| Crystal | Space group | Method | Density of states within about 0.2 eV of the Fermi level [states/eV per atom] | Shear modulus (Hill average) [GPa] | Young's modulus (Hill average) [GPa] | Elastic constant C11 [GPa] | Elastic constant C12 [GPa] | Elastic constant C44 [GPa] |
|---|---|---|---|---|---|---|---|---|
| LaCuO₃ | #221 | PBEsol | 0.225 | 91.82 | 237.8 | 341.6 | 119.0 | 80.71 |